Calculated properties

## non-polar orthorhombic HfO2 (space group Pbcn) doped with 12.5 cat.% Cr and charge-balanced by oxygen vacancies on 3.12% of oxygen sites, unstressed, disorder represented by a single Hf28Cr4O62 quasirandom cell
PBEsol results
remark: not checked against measurements
shortest cell edge in the pseudocubic setting: 4.894 angstrom
intermediate pseudocubic lattice parameter: 5.172 angstrom
largest pseudocubic lattice parameter: 5.630 angstrom

## α-cristobalite SiO2(101) with 4.9 single silanols per nm², band of the Si-O stretch of OH bonded to Si (2 modes per cell) at the reacting site after the step Hf-O-H* + SiH(NMe2)3 → Hf-O-SiH(NMe2)2* + HNMe2 (earlier: HfCl4 binds at O-H and loses Cl as HCl, then H2O replaces the grafted group's Cl with OH, releasing HCl (three times)), 1.6 nm² cell
PBEsol results
remark: not checked against measurements; the product may have lower forms
infrared band strength per cell for out-of-plane polarisation: 82 km/mol

## amorphous InGaZnO4 quenched at 3 K/ps, Zn atom (bonded to 4 O; 3.65 Å from the defect) at an O vacancy with one H 2.4 Å away (charge -1; as H on metal; the missing O was bonded to 2 Ga and 1 Zn; the metals nearest to the vacant site are Zn at 1.4 Å, Ga at 1.4 Å, Ga at 2.0 Å, Zn at 3.4 Å and Zn at 3.7 Å)
LAK on r²SCAN geometries results
remark: such values missed their lab check; a learned potential made the glass; it may ionize in a larger cell; metals trap two of the electrons, and in HSE06 such forms are almost never as stable as charge +1
⁶⁷Zn quadrupolar coupling constant C_Q: 28.1 MHz

## thermal ALD of nickel on Ni(111) from Ni(1-dimethylamino-2-propoxide)2 with CH3CH2OH as co-reactant, doses: 10 Pa for 2 s then 100 Pa for 10 s, with 5 s purges, dmap: 1-dimethylamino-2-propoxide
a mean-field microkinetic model on optB88-vdW//rev-vdW-DF2 (worse than guessing on published processes) results
remark: this model missed its lab check; the model has no sink for the precursor's carbon, so any that stays limits growth; unlimited, CVD-like growth from an endless supply of gas, with solid C favoured
net growth per cycle (GPC) of Ni at 400 °C: 12 atoms/nm²

## amorphous phase of In-Ga-Zn-O with 1:1:2 cation stoichiometry, Zn atom (bonded to 4 O; 2.41 Å from the defect) at an O vacancy with one H 2.4 Å away (charge -1; as H on metal; the missing O was bonded to 1 In, 1 Ga and 2 Zn; the metals nearest to the vacant site are Zn at 1.5 Å, Zn at 1.6 Å, In at 2.0 Å, Ga at 3.0 Å and Ga at 3.6 Å)
r2SCAN results
remark: such values missed their lab check; a learned potential made the glass; it may ionize in a larger cell; metals trap two of the electrons, and in HSE06 such forms are almost never as stable as charge +1; includes a lasting rearrangement of the glass
⁶⁷Zn quadrupolar coupling constant C_Q: -20.1 MHz
EFG asymmetry parameter η: 0.24

## CoCl2(10-14) + 1 CoCl2 unit, reaction Co(CO)2* + 2 Cl* → CoCl2(CO)2(g) at the added Co atom (originally bonded to 4 Cl), 1.49 nm² surface cell
r²SCAN+rVV10 results
remark: not checked against measurements; another spin state is close in energy
E_des of the etch product: 1.73 eV

## freestanding ZrO2 membrane with (010) faces and 6 cation layers, derived from the centrosymmetric Pbcn polymorph, orientation given in the axes of a 5.0 × 5.6 × 5.2 Å cell, both faces clean
one-shot HSE06 on r²SCAN+rVV10 orbitals and geometries results
remark: not checked against measurements; the Pbcn crystal isn't quite a minimum; it may have no barrier to the lower form; only metastable; the k-mesh can miss a band edge
EA (bulk band edge, mean of both faces): -0.42 eV

## bare Ta(110) slab, O atom (bonded to C, and to 3 Ta of the surface) of intact adsorbed HCOOH, surface coverage 0.81 nm⁻²
r²SCAN ΔSCF on r²SCAN+rVV10 geometries results
O 1s core-level binding energy relative to E_F (calibrated against one experimental peak): 532.18 eV

## N replacing O in a stack of amorphous HfO2 and amorphous SiO2 between TiN(001) electrodes, O excess 1.7 nm⁻², 9.2 Å from the electrode's outer plane at interface 2 (with the amorphous SiO2) and 1.6 Å from the boundary between the oxides, in the amorphous SiO2, at a site bonded to 2 Si, 8.6×10¹³ per cm²
LAK results
remark: one site in one model
q at E_F of the electrode: -1 e
change in the electrode's Bader electron count caused by the defect: -0.45
charge state of the N atom by Bader charge partitioning: -2.30 e

## atomic O on the Mo/Si-terminated tetragonal MoSi2(110) surface, weakest-bound of 5 O_ads per cell (9.3 nm⁻²), lowest-energy site, the rest coadsorbed
rev-vdW-DF2 results
largest O-induced displacement of a host atom (all O atoms in the cell combined): 0.45 angstrom
substrate deformation energy per supercell caused by all its O atoms: 1.45 eV

## monoclinic hafnium oxide, (Ti_Hf + N_i) complex, charge +2, C1 symmetry, local vibrational mode: the highest of 2
PBEsol at r²SCAN's lattice results
remark: its lab check passed, but had no case like this
wave number within the harmonic approximation: 1080 cm-1

## O3≡Si• dangling bond near the SiO2/Si0.5Ge0.5(001) interface, with the Si0.5Ge0.5 pseudomorphically strained to Si, 3.6 Å into the amorphous SiO2 from interface 2, total charge 0, reaction: Si-Cl + H2O → Si-OH + HCl
r²SCAN + transition-state theory with a kT/h prefactor results
remark: one path at one site in one model; the reactants have a lower arrangement; not checked against measurements
order of magnitude, log10(k/s⁻¹), of the forward rate with zero-point vibrational energy correction at 125 °C: -1.4
order of magnitude, log10(k/s⁻¹), of the forward rate with zero-point vibrational energy correction at 400 °C: 4.7

## amorphous Ga-Zn oxide (Ga:Zn = 1:2), Zn atom (bonded to 4 O at 1.93 to 2.04 Å) (the higher in coupling of 2 such), defect-free, quenched sample 4
r²SCAN with semicore states results
remark: such values missed their lab check; a learned potential made the glass
⁶⁷Zn quadrupolar coupling constant C_Q: 16.7 MHz

## a Si dangling bond (backed by three Si) near the interface of HfO2 on Si(001), 0.7 Å into the Si from interface 2, the lower (001) face of Si against HfO2, total charge 0, reaction: Si-H + NH3 → Si-NH2 + H2
HSE06 results
remark: one path at one site in one model; an end point may not be fully relaxed; more than one step, with one saddle converged; not checked against measurements
transition-state energy E_TS referenced to the isolated neutral passivated dangling bond and NH3(g): 0.80 eV

## antipolar orthorhombic (Pbca) HfO2 with La on 6.25% of the cation sites and compensating vacancies on 1.56% of the O sites, clamped to the polar phase's (001) plane at -1% biaxial strain, in its own lowest orientation, one quasi-random Hf30La2O63 cell
PBEsol results
remark: not checked against measurements
film energy relative to the polar orthorhombic phase (Pca2_1) film: -13.9 meV per formula unit

## zincite (zinc oxide), C_O center
r2SCAN results
remark: the spin is unsure
number of unpaired electrons (q = +6): 0.0